Computed values

[r2SCAN meta-GGA] NiHf2N2 in P-3m1, #164 (remark: the magnetic order is undecided): maximum magnetic moment on an individual atom = 0.26 μB, saturation magnetic polarisation Js = 0.00 T, magnitude of the spin polarization at the Fermi level = 0.00 %, energetic preference for ferromagnetism over the lowest-lying alternative ordering = -3 meV per magnetic atom
[r2SCAN meta-GGA] ZrNiAu(210) surface in Pnma, #62, NSP calculation: work function = 4.21 eV
[r2SCAN meta-GGA] Zn3Se2S in Cc, #9: hydrogenic donor binding energy = 25.3 meV, orbit radius of a donor electron in the hydrogenic model = 30.8 Å, total (electronic + ionic) dielectric constant ε0 for screening of a point charge = 9.2
[r2SCAN meta-GGA] Ti6ON5(131) surface in C2/m, #12: work function = 2.58 eV
[r2SCAN+rVV10] BiGeTe3 in R-3, #148, V_{Te}^0: ΔM_tot per vacancy = 0.00 μB
[r2SCAN+rVV10] Rb2GeTe5 in I4/mcm: ρ_calc = 5.11 g/cm^3, formation energy ΔEcp relative to the most competing phases = 0 meV per atom, cohesive energy of the solid = 2.85 eV/atom
[r2SCAN meta-GGA] TiSn2O6 in P42/mnm, #136, face: (1 0 3), rich: Sn: E_surf of the energetically preferred (103) termination in the Sn-rich limit = 0.64 J/m^2
[the study of doping limits (r2SCAN+rVV10, against HSE06's band edges)] TlLaTe4 in P4/nbm, #125: n-type doping limit below the conduction band minimum = 0.49 eV
[HSE06 hybrid DFT] La8Sc7SbO24 in P1, no spin: atomic volume = 13.6 Å3/atom
[r2SCAN+rVV10] beta-Al2TiO5: magnetization M = 0.00 μB/atom
[r2SCAN meta-GGA] La3In4Ge(101) surface in I4/mcm, #140: NH3 adsorption energy ΔE_ads in the molecular state from r2SCAN = -0.92 eV
[r2SCAN meta-GGA] α-Si3N4, S_{i}: binding energy Eb of one inserted S atom = -3.67 eV, volume change on inserting one S atom = 6.9 Å3, difference in total cell magnetic moment (with minus without one interstitial S atom) = 0.00 μB
[r2SCAN meta-GGA] Ti2NbCo3 in Imma, #74: atomic volume = 13.8 Å3/atom
[HSE06 hybrid DFT] RuMo2Te4 in P1: computed bandgap = 0.54 eV
[r2SCAN+D4] Sb2TeS6(20-1) surface in C2/m, #12: surface energy = 0.13 J/m^2
[r2SCAN+U] NaFe(SeO3)2 in Pna21: maximum magnetic moment on an individual atom = 4.02 μB, saturation magnetic polarisation Js = 0.00 T, energetic preference for ferromagnetism over the lowest-lying alternative ordering = -18 meV per magnetic atom
[r2SCAN meta-GGA] Ti5Si3 in P63/mcm, interstitial Be: binding energy Eb of one inserted Be atom = -0.83 eV, volume change on inserting one Be atom = 7.5 Å3, difference in total cell magnetic moment (with minus without one interstitial Be atom) = 0.22 μB
[r2SCAN meta-GGA] MnBe15Sn16P32(111) surface in P-4, #81 (remark: may be polar): surface energy = 0.99 J/m^2
[r2SCAN+rVV10] Ba2In2Bi3 in C2/m, #12: compression modulus = 30 GPa
[r2SCAN, with faces that a learned potential relaxed and DFT didn't] Ba4Nb3O10 in I4/mmm, #139: E_form of a 5 nm particle from MLFF-relaxed slabs not re-relaxed in DFT = -2.943 eV/atom
[r2SCAN+rVV10] ordered Na1.5Li0.5Ga2Se3 in C2/m, #12: formation energy = -0.98 eV/atom
[r2SCAN meta-GGA] LiNbWO6 in P-421m: self-trapped electron level depth = 0.90 eV, energy gain on self-trapping of an excess electron = 0.31 eV
[r2SCAN meta-GGA] Li4Bi2O5 in P-1, #2: electronic contribution to the dielectric constant from r2SCAN = 4.24
[DFT-LDA] SrPd5 in P6/mmm, #191: G-modulus = 61 GPa, Young's modulus E = 161 GPa
[DD-RSH-CAM, as a correction to r2SCAN+rVV10] chalcopyrite CuAlS2 in I-42d, (101) surface: E_vac − E_VBM (DD-RSH-CAM) = 6.88 eV, EA (DD-RSH-CAM) = 2.98 eV
[r2SCAN meta-GGA] Sc3TlN(100) surface in Pm-3m, #221: surface energy = 1.42 J/m^2
[HSE06 hybrid DFT] huanghoite-(Ce) (BaCe(CO3)2F): computed minimum vertical gap between the valence and conduction bands = 4.61 eV, computed Eg^SOC = 4.52 eV
[DFT (PBEsol)] NbNiGe in Pnma, #62: atomic volume = 13.9 Å3/atom
[band alignment in G0W0 (on r2SCAN's bands)] ordered Sn0.75Ge0.25O2(001) surface in Immm, #71 (remark: about 0.3 eV more on a face of like energy): G₀W₀ ionization energy (IE) of the lowest-energy facet = 9.19 eV, depth of the G0W0 quasiparticle conduction band edge below the vacuum level = 6.21 eV
[r2SCAN meta-GGA] Cu8As(110) surface in Cmcm, #63: work function = 4.58 eV
[r2SCANh] Ti7Nb(CO3)16 in P-1, #2 (remark: the magnetic order is undecided): magnetization M = 0.01 μB/atom
[DFT (PBEsol)] Fe3Co4Si in I4/mmm, #139: G-modulus = 93 GPa, Young's modulus E = 246 GPa